Calculated properties

A Ni-on-Ga substitution (Ni_{Ga}) in gallium nitride (GaN) (charge -1, spin 1, about C1 symmetry, nucleus: Ga with 4 N at 1.91 to 1.96 Å, 3.13 Å from the atom with the most spin) was studied in r2SCAN on HSE06 geometries, where its nuclear quadrupole coupling constant (NQCC) of gallium-69 equals -9.51 MHz and its N↑ − N↓ in the atom's Voronoi cell equals 0.003 electrons.
Within PBEsol on HSE06 geometries, a Co-on-Ga substitution (Co_{Ga}) in beta-Ga2O3 (C2/m, monoclinic) (charge +1, spin 1/2, on the Ga site with 6 O at a mean 2.00 Å, about Cs symmetry, nucleus: Ga with 4 O at 1.82 to 1.90 Å, 3.3 Å from the atom with the most spin) is found to have a nuclear quadrupole coupling constant (NQCC) of gallium-69 of 16.7 MHz and a N↑ − N↓ in the atom's Voronoi cell of 0.002 electrons.